Simulation summary

hybrid DFT (HSE06) run on monoclinic ZrO2 (P21/c), Pt on Zr's site, charge +1, spin 1/2, about C1 symmetry, nucleus: Zr with 7 O at 2.04 to 2.34 Å, 2.34 Å from the atom with the most spin (remark: hardly checked against measurements for such a metal; the isotropic part is numerically unsure by about 3 MHz; the isotropic part lacks core polarization) finished: smallest-magnitude principal value of the ⁹¹Zr hyperfine tensor = 5.15 MHz, zirconium-91 principal hyperfine coupling (intermediate in magnitude) = 5.58 MHz, largest-magnitude principal value of the ⁹¹Zr hyperfine tensor = 6.34 MHz